{"formula": "Ti3ZrSi4", "sg": "Cmc21", "case": "As_{Si} center (site 3 of 3), substituted fraction x = 1/16", "xc": "r2SCAN", "energy of substitution [eV]": 0.3}
{"formula": "Al10MoW", "sg": "P312", "case": "Ga_{Al} center (site 5 of 5), substituted fraction x = 1/30", "xc": "PBEsol", "energy of substitution [eV]": 0.2}
{"formula": "MoSSe", "sg": "P-6m2", "case": "As_{Se} center (site 2 of 2), substituted fraction x = 1/12", "xc": "PET-MAD-S 1.6+D3(BJ) (machine-learned potential)", "energy of substitution [eV]": 1.0}
{"formula": "SnZrS4", "sg": "P-3m1", "case": "vanadium incorporated on the zirconium sublattice, substituted fraction x = 1/4", "xc": "r2SCAN+D3(BJ)", "energy of substitution [eV]": 3.1}
{"formula": "pyrite-type palladium diselenide", "case": "Te_{Se} center, substituted fraction x = 1/16", "xc": "revTPSS", "remark": "doubtful: it includes the strain energy of another functional's geometry", "energy of substitution [eV]": 0.0}
{"formula": "GeSi2N4", "sg": "P21/m", "case": "Sb substituting for Ge, 1 in 4", "xc": "LDA", "remark": "doubtful: it includes the strain energy of another functional's geometry", "energy of substitution [eV]": 4.1}
{"formula": "BiK3O3", "sg": "P213", "case": "Cd_{Bi} center, substituted fraction x = 1/4", "xc": "PBEsol", "energy of substitution [eV]": 3.1}
{"formula": "InAlSc2N4", "sg": "Pmm2", "case": "C_{N} center (site 2 of 4), substituted fraction x = 1/16", "xc": "SevenNet-l3i5 (machine-learned potential)", "remark": "doubtful: the cells may differ in a second way, such as a distortion that only some of them made, so their differences needn't come from the stated change", "energy of substitution [eV]": 2.5}
{"formula": "Ba4Se3S5", "sg": "P1", "case": "Sb_{S} center (site 4 of 5), substituted fraction x = 1/15", "xc": "r2SCAN", "energy of substitution [eV]": 1.8}
{"formula": "Hf2N2S", "sg": "P63/mmc", "case": "C_{N} center, substituted fraction x = 1/12", "xc": "MACE-MPA-0 (machine-learned potential)", "energy of substitution [eV]": 2.9}
{"formula": "Al3GaInAs5", "sg": "R3m", "case": "Sn_{In} center, substituted fraction x = 1/4", "xc": "PBE", "energy of substitution [eV]": 0.9}
{"formula": "In4CuAg", "sg": "I422", "case": "Mg_{Ag} center, substituted fraction x = 1/4", "xc": "PW91", "remark": "doubtful: it includes the strain energy of another functional's geometry", "energy of substitution [eV]": 0.0}
{"formula": "Ga2In5P7", "sg": "Cm", "case": "Sn_{In} center (site 3 of 3), substituted fraction x = 1/10", "xc": "PBE", "energy of substitution [eV]": 1.1}
{"formula": "GeSiO4", "sg": "P-421m", "case": "Sb_{Si} center, substituted fraction x = 1/4", "xc": "PET-OMat-S (machine-learned potential)", "energy of substitution [eV]": 5.7}
{"formula": "Mo4NbTaP6", "sg": "Cm", "case": "As_{P} center (site 2 of 3), substituted fraction x = 1/12", "xc": "PET-OMAD-S (machine-learned potential)", "energy of substitution [eV]": 1.0}
{"formula": "zinc-blende ZnS", "sg": "F-43m", "case": "Cu substituting for Zn, 1 in 16", "xc": "PBEsol", "energy of substitution [eV]": 1.7}
{"formula": "Ge5Si9", "sg": "R3m", "case": "Sb_{Ge} center (site 4 of 5), substituted fraction x = 1/15", "xc": "PET-OMat-S (machine-learned potential)", "energy of substitution [eV]": 0.8}
{"formula": "Al5PAs4", "sg": "R3m", "case": "In_{Al} center (site 1 of 5), substituted fraction x = 1/15", "xc": "r2SCAN", "energy of substitution [eV]": 0.6}
{"formula": "NbTaNaKO6", "sg": "Pmmm", "case": "Ti_{Nb} center, substituted fraction x = 1/4", "xc": "PBE", "remark": "doubtful: it includes the strain energy of another functional's geometry", "energy of substitution [eV]": 1.1}
{"formula": "InGa2Al3As6", "sg": "P1", "case": "C substituting for As (site 4 of 6), 1 in 12", "xc": "PET-OMat-S (machine-learned potential)", "energy of substitution [eV]": 2.6}
{"formula": "MgGe2O5", "sg": "Pc", "case": "N substituting for O (site 2 of 10), 1 in 20", "xc": "PBE", "energy of substitution [eV]": 4.5}
{"formula": "V3Bi3N8", "sg": "Pm", "case": "Hf_{V} center (site 3 of 3), substituted fraction x = 1/6", "xc": "MACE-MPA-0 (machine-learned potential)", "energy of substitution [eV]": -1.5}
{"formula": "Ni2LaAs2", "sg": "Cmme", "case": "Zn_{Ni} center (4-fold site), substituted fraction x = 1/12", "xc": "MS2", "remark": "doubtful: it includes the strain energy of another functional's geometry", "energy of substitution [eV]": 0.5}
{"formula": "α-trigermanium tetranitride", "case": "O_{N} center (site 4 of 4), substituted fraction x = 1/16", "xc": "PBE+D3", "remark": "doubtful: it includes the strain energy of another functional's geometry", "energy of substitution [eV]": -0.9}